Computed values

Within r²SCAN+SOC, hole-type charge carriers in Ge3 S2 Se1 in P2_1/m, no. 11 (remark: The undoped crystal's own electrons and holes change the coefficient by 10 μV/K or more up to 10¹⁸ per cm³ at 600 K and up to 10¹⁹ at 900 K, and the second set's often at heavier doping and lower temperature too. Those values, of which some even have their sign reversed, hang on the gap, and on giving electrons and holes the same relaxation time. r2SCAN usually makes a gap too narrow. HSE06 gives these bands a gap of 0.88 eV) is found to have a Seebeck coefficient at 900 K (doping 1e+18 per cm³) of -103 μV/K, a Seebeck coefficient at 900 K (doping 1e+19 per cm³) of 348 μV/K, a Seebeck coefficient at 900 K (doping 1e+20 per cm³) of 238 μV/K and a Seebeck coefficient at 900 K (doping 1e+21 per cm³) of 90 μV/K. Co1 O1 Se1 Sr1 in P6_3mc, no. 186 was studied in r²SCAN and HSE06, where its strongest infrared line equals 572 cm-1, its strongest infrared line's intensity equals 598 km/mol, its total infrared intensity equals 1422 km/mol and its highest polar longitudinal frequency equals 648 cm-1. Within r2SCAN meta-GGA, W2NiB2 in Immm is found to have a phonon-limited resistivity at 300 K of 24.0 μΩ cm. As measured, Y2Mo3O12 (phase not stated) has a refractive index of 2.031 (at 589 nm). Y2Mo3O12 in Pba2 was studied in r2SCAN meta-GGA, where its electronic permittivity equals 3.25, its ionic permittivity equals 5.08, its refractive index equals 1.80, its birefringence equals 0.049, its reflectance below the gap equals 0.082 and its electronic polarisability equals 29.0 Å³ per formula unit. B2 Ge2 O8 Sr1 in Pnma, no. 62 was studied in r2SCAN meta-GGA, where its vibrational free energy (50 K) equals 94 meV/atom, its vibrational free energy (100 K) equals 93 meV/atom, its vibrational free energy (200 K) equals 86 meV/atom, its vibrational free energy (298 K) equals 73 meV/atom, its vibrational free energy (600 K) equals 3 meV/atom and its vibrational free energy (1000 K) equals -141 meV/atom. orthorhombic lanthanum iron oxide (at 600 K) was studied in r²SCAN+U, where its frequency below which heat is carried in 100 nm grains (50%) equals 66 cm-1 and its frequency below which heat is carried in 100 nm grains (90%) equals 343 cm-1. Within PBEsol+SOC, S1 Sc1 Te1 in Cmcm, no. 63 is found to have a plasma energy (a) of 2.3 eV, a plasma energy (b) of 1.4 eV and a plasma energy (c) of 6.3 eV. Ca2MnAs2 in Cmc21 (at 600 K) was studied in r2SCAN meta-GGA, where its cubic forces at classical thermal displacements percent of harmonic equals 26, its four phonon percent of heat carrying phonons scattering equals 10 and its tunnelling percent of conductivity equals 13. Cu2 Se3 Ti1 in C2/m, no. 12 was studied in r2SCAN meta-GGA, where its strongest infrared line equals 198 cm-1, its strongest infrared line's intensity equals 704 km/mol, its total infrared intensity equals 1633 km/mol and its highest polar longitudinal frequency equals 328 cm-1. Within r2SCAN meta-GGA, Hf7TiO16 in P1 (remark: signs depend on the cell's orientation) is found to have a Pockels coefficient (r32) of 8.83 pm/V, a Pockels coefficient (r31) of -5.72 pm/V, a Pockels coefficient (r62) of 5.01 pm/V, a Pockels coefficient (r21) of 3.81 pm/V, a Pockels coefficient (r11) of 3.21 pm/V and a Pockels coefficient (r61) of -2.57 pm/V. In experiments on Mo2N (phase not stated), the bulk modulus is 301 GPa. dimolybdenum nitride in P6_3/mmc, no. 194 was studied in r2SCAN meta-GGA (remark: In frozen waves, with the same functional and other k-points, the mode nearest to the one at 31i cm⁻¹ lies at 11, so that frequency is doubtful), where its highest mode slope equals 3.4 cm-1/GPa, its highest mode Gruneisen parameter equals 1.95, its least Gruneisen parameter of modes from 50 cm-1 equals 1.22 and its bulk modulus equals 322 GPa. Within r2SCAN meta-GGA, chalcopyrite BeGeAs2 (at 600 K) is found to have a lattice thermal conductivity within one 100 nm grain (a) of 8.9 W/(m K), a lattice thermal conductivity within one 100 nm grain (b) of 8.9 W/(m K) and a lattice thermal conductivity within one 100 nm grain (c) of 8.0 W/(m K). Ag1 Ge1 Y1 in F-43m, no. 216 (at 300 K) was studied in r2SCAN meta-GGA, where its frequency below which heat is carried (50%) equals 32 cm-1 and its frequency below which heat is carried (90%) equals 99 cm-1. Holes in LaNbO4 in P2/c was studied in HSE06+SOC, where its Seebeck coefficient at 300 K (doping 1e+18 per cm³) equals 604 μV/K, its Seebeck coefficient at 300 K (doping 1e+19 per cm³) equals 407 μV/K, its Seebeck coefficient at 300 K (doping 1e+20 per cm³) equals 223 μV/K and its Seebeck coefficient at 300 K (doping 1e+21 per cm³) equals 100 μV/K. Within r2SCAN meta-GGA, high-pressure rhombohedral potassium chlorate(V) is found to have a highest phonon frequency of 1027 cm-1, a highest longitudinal phonon frequency at gamma of 1027 cm-1, a mean phonon frequency of 364 cm-1, a Debye temperature of the mean phonon frequency of 699 K, a widest phonon gap of 309 cm-1 and a zero point energy of 67.7 meV/atom. Within HSE06+SOC, Ge1 Sn4 Te5 in I4, no. 79 is found to have a undoped conductivity over relaxation time (a, 300 K) of 0.0041 ×10¹⁸ per Ω m s, a undoped conductivity over relaxation time (a, 600 K) of 0.37 ×10¹⁸ per Ω m s, a undoped conductivity over relaxation time (a, 900 K) of 2.4 ×10¹⁸ per Ω m s, a undoped conductivity over relaxation time (c, 300 K) of 0.0020 ×10¹⁸ per Ω m s, a undoped conductivity over relaxation time (c, 600 K) of 0.17 ×10¹⁸ per Ω m s and a undoped conductivity over relaxation time (c, 900 K) of 1.1 ×10¹⁸ per Ω m s.